Computed values

According to rev-vdW-DF2//r²SCAN+rVV10, an inhibitor layer of (dimethylamino)trimethylsilane (bound by SiMe3(NMe2) → SiC5H14N* + ½ H2) on bare Ru(10-10) (0.92 nm² cell) (remark: r2SCAN+rVV10 missed its lab check on layers' densities and losses; its electronic state is in doubt) has a ΔE per molecule added, θ = 0 → 1.1 nm⁻² of -1.53 eV.